DFT results

At the PBEsol level, randomly distributed Si_Pt substitutional defects in PtSi (platinum silicide) (#62) (c = 6.0/100 per lattice site, or 12% relative to Pt sites only) (remark: the perfect host distorts too; many defects may have changed form on relaxing) shows a typical d_NN(Pt–Pt) of 2.84 Å, a typical shortest Pt–Si distance for each Pt atom of 2.41 Å and a typical d_NN(Si–Si) of 2.68 Å.